Simulation summary

According to r2SCAN+U, spinel MnRh$_2$O$_4$ has a mass density of 6.70 g/cm^3 and a formation energy with respect to competing phases of -15 meV/atom.
At the r²SCAN level, K$_2$Ca$_9$Ni$_6$Ru$_{18}$P$_{24}$ (space group No. 21) shows a mass density of 5.57 g/cm^3, a formation energy with respect to competing phases of 68 meV/atom, an atomisation energy per atom of 4.98 eV atom⁻¹ and a DOS at the Fermi level of 0.40 per eV per atom.
According to r2SCAN+rVV10, K3AsTe3 (space group P213) has a mass density of 3.55 g/cm^3, a formation energy with respect to competing phases of 6 meV/atom and an atomisation energy per atom of 2.78 eV atom⁻¹.
According to r²SCAN, K$_5$La$_4$HO$_8$ (space group No. 2) has a mass density of 4.32 g/cm^3, a formation energy with respect to competing phases of 33 meV/atom and an atomisation energy per atom of 5.05 eV atom⁻¹.